r²SCAN+rVV10 run on NH2/NH-terminated amorphous Si3N4 (4.3 NH2/nm², 4.3 NH/nm²), reaction [C5H7O2]* + WCl5 → Cl* + [C5H7O2]WCl4 at a full inhibitor layer of acetylacetone (enol) (bound by Hacac + NH2* → C5H7O2* + NH3; 3.4 per nm²), less one molecule per cell,, A = 1.16 nm² per cell (remark: one patch of a glass that a learned potential made; the slab has a lower form) finished: reacting W-O distance at the transition state = 2.09 Å, reacting Cl-Si distance at the transition state = 2.93 Å, reacting W-Cl distance at the transition state = 2.39 Å, reacting O-Si distance at the transition state = 2.15 Å
r²SCAN+rVV10//rev-vdW-DF2 run on CHC(O)CC(C)O(ads) → CC(O)CC(C)O(ads) + H(ads) on the Mo(321) surface (remark: the same calculation in rev-vdW-DF2 missed its lab check) finished: forward barrier E_a,fwd, referenced to the adsorbed reactant = 0.92 eV
DFT-PBEsol run on hexagonal LiCu2Sn [P6_3/mmc, #194], after r2SCAN structural relaxation finished: v_F (Fermi-surface average) = 9.90 ×10⁵ m/s
RPBE run on fcc nickel, cobalt at a substitutional site (Co(Ni)) (remark: this method missed its lab check) finished: formation energy relative to the unstrained crystal at -1.5% hydrostatic volume strain = 0 meV, formation energy relative to the unstrained crystal at +1.5% hydrostatic volume strain = 1 meV, change in defect formation energy at -2% biaxial strain in the (111) plane = 2 meV, change in defect formation energy at +2% biaxial strain in the (111) plane = 4 meV, change in defect formation energy at -1% strain under uniaxial stress along [100] = 0 meV, change in defect formation energy at +1% strain under uniaxial stress along [100] = 0 meV
DFT-HSE06 run on wurtzite gallium nitride, vacancy-arsenic pair (v(N)–As(N)), at the global minimum of its migration energy profile (remark: a rival form or path lies close; not checked against measurements) finished: lowest diagonal component of the elastic dipole tensor in its principal axes, for charge state +1 and a Fermi level at the valence band edge (positive if it swells the crystal) = 15.8 eV, median eigenvalue of P_ij for q = +1 and E_F = E_v (positive = lattice expansion) = 21.7 eV, largest elastic dipole eigenvalue at charge +1, Fermi energy at the valence-band maximum (positive if the lattice expands) = 22.6 eV
DFT-r2SCAN run on GaAs (F-43m) with S on 1.56% of the As sites (3.4×10²⁰ cm⁻³), periodic array of neutral dopants, at the undoped r2SCAN lattice, no spin-orbit coupling (remark: not checked against measurements) finished: Fermi velocity relative to that of the undoped band, corrected for supercell zone folding = 0.98, Bloch character of the unfolded band at the Fermi energy = 98 %, S contribution to the band at the Fermi level = 4.1 %, pre-doping band weight on the replaced atom at E_F = 0.6 %
ωB97M-V//ωB97X-D3(BJ) run on H atom elimination from WHF4 upon gas-phase electron capture to leave the WF4⁻ anion (remark: not checked against measurements) finished: thermochemical threshold E_th(0 K) = 0.24 eV
harmonic transition-state theory on RPBE//rev-vdW-DF2 run on conversion of adsorbed MoO2(NH2) to adsorbed MoO(NH)(OH) on Mo/N-terminated β-Mo2N(001) finished: base-10 logarithm of the forward reaction rate constant in s⁻¹ at 200 °C = -2.9, base-10 logarithm of the forward reaction rate constant in s⁻¹ at 300 °C = -0.1, base-10 logarithm of the forward reaction rate constant in s⁻¹ at 400 °C = 1.9, log10 k_r (s⁻¹) for the reverse reaction at 300 °C = 5.6
rev-vdW-DF2 run on reaction Ru(EtCp)2(g) + 37/2 O2(g) → Ru(s) + 14 CO2(g) + 9 H2O(g) (remark: this method missed its lab check, putting depositions too far uphill) finished: ZPE-uncorrected reaction energy (electronic energies only) = -76.09 eV, reaction free energy ΔG(T = 200 °C, p_i = 1 bar for each gas) = -77.74 eV, reaction free energy ΔG(T = 300 °C, p_i = 1 bar for each gas) = -78.18 eV, reaction free energy ΔG(T = 400 °C, p_i = 1 bar for each gas) = -78.62 eV
optB88-vdW//PBE0-D3(BJ) run on gas-phase reaction AlHBr2 → AlBr2 + H (remark: not checked against measurements) finished: ΔH_298K of reaction = 331.6 kJ/mol
B2GP-PLYP-D3(BJ)//ωB97X-D3(BJ) run on production of CF3⁻ plus In(CF3)2 by dissociative attachment of a free electron to vapor-phase In(CF3)3 (remark: not checked against measurements) finished: thermochemical threshold E_th(0 K) = 0.72 eV
r²SCAN+rVV10//rev-vdW-DF2 run on rhombohedral Pd7P3 [R-3, #148] (remark: not checked against measurements; counts from a falsely ferromagnetic state of an element) finished: enthalpy of formation at 298 K from solid Pd and black phosphorus (harmonic approximation) = -0.506 eV/atom
r²SCAN on PBEsol geometries run on hexagonal titanium [P6_3/mmc, #194], silicon atoms randomly occupying titanium lattice sites, 3.1 for every 100 atomic sites of the perfect crystal finished: density of states at the Fermi level = 0.84 states/(eV atom)
r²SCAN+rVV10 run on 3R-molybdenum disulfide [R3m, #160], lanthanum atom occupying a molybdenum lattice site (La(Mo)) (remark: the spin is unsure) finished: number of singly occupied orbitals in the -2 charge state = 1, number of singly occupied orbitals in the -3 charge state = 0.0, local magnetic moment on the La atom in charge state -2, within its PAW sphere = 0.05 μ_B
r²SCAN-D4//rev-vdW-DF2 run on solid Ta(NMe2)4Cl, molecular solid, P21/c, 4 f.u. per primitive cell (remark: the same calculation in rev-vdW-DF2 missed its lab check on differences between like compounds) finished: ΔE_sub (static, no vibrations) = 91.6 kJ/mol, enthalpy of sublimation at 298 K, estimated as the static sublimation energy minus 2RT = 86.6 kJ/mol, DFT-D4 dispersion term in the electronic sublimation energy = 55.1 kJ/mol
harmonic transition-state theory on optB88-vdW//rev-vdW-DF2 run on breakdown of CH3NH already adsorbed on N/Ti-terminated TiN(100) into CH3* and NH* (remark: the same calculation in rev-vdW-DF2 missed its lab check on barriers) finished: base-10 logarithm of the forward reaction rate constant in s⁻¹ at 200 °C = -11.3, base-10 logarithm of the forward reaction rate constant in s⁻¹ at 300 °C = -7.0, base-10 logarithm of the forward reaction rate constant in s⁻¹ at 400 °C = -4.0, log10 of the reverse rate constant in s⁻¹ at 300 °C, per site at unit coverages = -3.5
RPBE//rev-vdW-DF2 run on the reaction SiHN(C(CH3)(NCH3))(CH3)* → SiN(C(CH3)(NCH3))(CH3)* + H* on Co/Si-terminated CoSi(100) (remark: the top lies below the separated reactants or products) finished: forward barrier E_a,fwd, referenced to the adsorbed reactant = 0.06 eV
r²SCAN+rVV10 run on (101) surface of α-cristobalite SiO2 bearing 2.4 trimethylsiloxy and 2.4 OH groups per square nanometer, surface Si atom (bonded to O and 2 C, and to F of the adsorbate; 1.3 Å below the adsorbate-free surface's top heavy atom) beside reacted NF3 (split into CH3F2N (with CH3 from the slab, with no bond to the surface) and F (on Si)), 0.61 nm⁻² coverage (remark: one of several forms of this termination; other products may be lower) finished: d(Si–O) = 1.65 Å, minimum Si–C bond length = 1.84 Å, maximum bond distance r_max(Si–C) = 1.85 Å, Si(surface)-F(adsorbate) bond distance = 1.60 Å
DFT-r2SCAN run on amorphous In-Ga-Zn-O (In:Ga:Zn = 5:1:6), Zn atom (bonded to 5 O; to 4 O without the defect; 2.28 Å from the defect) at interstitial H (charge +1; as a hydroxyl; nearest metals Zn at 2.3 Å, In at 2.4 Å, In at 2.5 Å, Zn at 2.6 Å and In at 3.0 Å) (remark: not checked against measurements; a learned potential made the glass; without the cell's charged background, about 0.2 eV higher per unit of positive charge; with the core hole its sign may differ) finished: Zn 1s BE shift (initial state only) vs. mean Zn BE of the defect-free film = 0.04 eV, initial-state Zn 1s core-level shift (CLS) from the same atom's binding energy in the pristine structure = 0.36 eV
PBE0-D3(BJ)//ωB97X-D3(BJ) run on gas-phase dissociation Mg(OEt) → Mg + OEt (remark: not checked against measurements; a structure keeps a stray imaginary mode) finished: bond dissociation energy at 0 K = 2.36 eV
DFT-r2SCAN run on amorphous In-Ga-Zn-O (In:Ga:Zn = 3:1:1), In atom (neighbours O at 2.10, 2.11, 2.19, 2.21, 2.22 and 2.33 Å; nearest metal In at 3.00 Å; 3.0 Å from the defect) at interstitial H (charge 0; as H on metal; nearest metals Zn at 1.7 Å, Zn at 2.0 Å, In at 2.9 Å, In at 3.0 Å and In at 3.2 Å) (remark: a learned potential made the glass; the structure isn't a minimum in HSE06; this form is never the stable one in HSE06) finished: local s spin magnetization inside the PAW sphere = -0.002 electrons, p-projected spin density integrated over the atomic PAW sphere = -0.002 electrons, n_d↑ − n_d↓ in the atom's PAW sphere = 0.000 electrons
ωB97M-V/SMD//B3LYP-D4 with 12 explicit outer waters and a learned potential's vibrations run on aqueous conversion of [Ba(NO3)(H2O)8]⁺ (bicapped square antiprismatic, singlet, ligand bound by 2 O) to [Ba(NO3)(H2O)7]⁺ (capped square antiprismatic, singlet, ligand bound by 2 O), balanced by liquid water; ligand, in any protonation state: nitrate (remark: not checked against measurements; unsure by about 10 kJ/mol) finished: standard Gibbs energy change (ΔG°, 25 °C) = 0.0 kJ/mol
HSE06 on r²SCAN+rVV10 geometries run on HfO2 with the monoclinic P21/c structure, Sb acceptors on 18.8% of the cation sublattice, O-site vacancies (4.69%) providing charge compensation, stress-free, Hf26Sb6O61 SQS supercell, one configuration (remark: not checked against measurements) finished: highest occupied level relative to that of the polar Pca2_1 phase, aligned at the anions = 0.26 eV, anion-aligned conduction band edge, with the polar Pca21 phase's conduction band edge as zero = -0.44 eV
r²SCAN+rVV10//rev-vdW-DF2 run on dissociation of Ta(NH3)Cl2* into Ta(NH3)Cl* and Cl* on N-terminated ε-TaN(10-11) (remark: this method puts whole depositions too far uphill) finished: energy change of the surface reaction, each species adsorbed on its own = -0.37 eV